crystal	case	functional	remark	result
S incorporated interstitially just under the mixed Co–Si termination of CoSi$_{2}$(110)	1.2 S atoms/nm², most stable site up to 2.15 Å deep	r2SCAN+rVV10 on rescaled rev-vdW-DF2 geometries	the same calculation in rev-vdW-DF2 missed its lab check on pure metals; metastable, as a structure with a displaced host atom lies over 1 eV lower	ΔE$_{abs}$ of S vs. gas-phase H$_{2}$S − H$_{2}$ (negative = exothermic) 3.43 eV; energy with respect to surface-adsorbed S 4.77 eV
subsurface interstitial N under the Ru(10-11) surface	1.5 N atoms/nm², most stable site up to 2.15 Å deep	rev-vdW-DF2	this method missed its lab check on pure metals	absorption energy of N relative to NH$_{3}$(g) − 3/2 H$_{2}$(g) (negative = exothermic) 1.75 eV; energy with respect to surface-adsorbed N 2.10 eV
hydrogen interstitial in the subsurface region of W(110)	1.8 H atoms/nm², most stable site 2.15 to 4.3 Å deep	rev-vdW-DF2	-	hydrogen absorption energy E$_{abs}$ referenced to gas-phase 1/2 H$_{2}$ (negative values are exothermic) 0.95 eV
sulfur interstitial in the subsurface region of Mo(111)	1.9 S atoms/nm², most stable site 2.15 to 4.3 Å deep	r2SCAN+rVV10 on rescaled rev-vdW-DF2 geometries	the same calculation in rev-vdW-DF2 missed its lab check on pure metals; metastable, as a structure with a displaced host atom lies over 1 eV lower	ΔE$_{abs}$ of S vs. gas-phase H$_{2}$S − H$_{2}$ (negative = exothermic) 3.43 eV; energy with respect to surface-adsorbed S 6.30 eV